Calculated properties

## Cd4 S3 Se1 (110) surface [P4̄3m, no. 215]
band alignment in G0W0 (on r2SCAN's bands) results
IP (G0W0, most stable surface): 7.10 eV
E_vac − E_CBM (G_0W_0): 4.97 eV

## NbIrZn [Pnma]
DFT (r2SCAN) results
average surface energy of the equilibrium crystal shape: 1.867 J m-2
fractional area of the dominant set of symmetry-equivalent faces on the Wulff polyhedron: 26 %
flatness of the equilibrium crystal shape: 1.26
elongation of the crystal's equilibrium form: 1.02
Wulff crystal sphericity: 0.94
E_f of a 5 nm nanoparticle: -0.157 eV atom⁻¹

## TaS4 [P4/mcc]
DFT (r2SCAN) results
formation enthalpy: -0.62 eV atom⁻¹

## Cu4 Ga1 Pu1 [Cmmm, no. 65]
DFT (r2SCAN) results
theoretical density: 10.26 g cm⁻³
ΔE vs. competing phases: -12 meV atom⁻¹
E_coh: 3.81 eV atom⁻¹
Fermi-level density of states: 0.61 per eV per atom

## C4 Nb1 Ta3 [Cmmm, no. 65]
DFT (r2SCAN) results
K0: 333 GPa

## Ga2 Si1 Te1 [I4̄2d, no. 122]
r2SCAN+rVV10 results
elongation of the crystal's equilibrium form: 1.07
flatness of the equilibrium crystal shape: 1
fractional area of the dominant set of symmetry-equivalent faces on the Wulff polyhedron: 36 %
average surface energy of the equilibrium crystal shape: 0.85 J m-2
E_f of a 5 nm nanoparticle: -0.013 eV atom⁻¹
Wulff crystal sphericity: 0.967

## NaYMgWO6 [P21]
an optimally tuned hybrid (PBE-based, with a spin-orbit correction) results
calculated Eg,dir − Eg,fund (OT hybrid functional): 0.04 eV

## Fe13Ti7O30 [P1]
r2SCAN+U results
theoretical density: 4.88 g cm⁻³
ΔE vs. competing phases: 10 meV atom⁻¹